First-principles data

formula & symmetry & method & electronic DOS in a window of about ±0.4 eV centered on the Fermi energy [states/eV per atom] \\
\hline
YCuSi & Pmmm & DFT (LDA) & 0.475 \\